{"compound": "strontium selenide Sr₆Se₅", "space_group": "C2/m, No. 12", "method": "r²SCAN+rVV10 shifted to the HSE06 gap", "refractive index at 589 nm at 33° to the c axis": 1.94, "nb(589 nm)": 2.22, "n(589 nm) at 14° from the a axis": 2.29}